MgGeBi$_{2}$ [I-42d] by r2SCAN -> formation energy from the elements 0.04 eV atom⁻¹
BiSbOSe2 [Cmc21] by LDA (remark: doubtful: it includes the strain energy of another functional's geometry) -> formation energy from the elements -0.62 eV atom⁻¹
ZrTaSn$_{2}$S$_{8}$ [C2/m] by PBEsol -> formation energy from the elements -0.83 eV atom⁻¹
BaAu2Ga2 [I4/mmm] by WC (remark: doubtful: it includes the strain energy of another functional's geometry) -> formation energy from the elements -0.60 eV atom⁻¹
CGe$_{2}$Si$_{7}$ [R3m] by AM05 (remark: doubtful: it includes the strain energy of another functional's geometry) -> formation energy from the elements 0.26 eV atom⁻¹
TiNbPtAl$_{3}$ [Amm2] by HSE06 -> formation energy from the elements -0.74 eV atom⁻¹
Hg$_{3}$Sn$_{2}$Se$_{2}$Te$_{3}$ [R3m] by r2SCAN -> formation energy from the elements -0.18 eV atom⁻¹
SrAl$_{2}$B$_{2}$O$_{7}$ [R32] by LDA (remark: doubtful: it includes the strain energy of another functional's geometry) -> formation energy from the elements -3.14 eV atom⁻¹
ScNi$_{4}$Cd [F-43m] by WC -> formation energy from the elements -0.40 eV atom⁻¹
KInO$_{2}$ [R-3m] by r2SCAN -> formation energy from the elements -1.81 eV atom⁻¹
Ga$_{3}$AlAs$_{4}$ [Amm2] by MACE-MPA-0 (machine-learned potential) -> formation energy from the elements -0.39 eV atom⁻¹
Ga2AlBAs4 [P3m1] by vdW-DF3-opt1 -> formation energy from the elements -0.12 eV atom⁻¹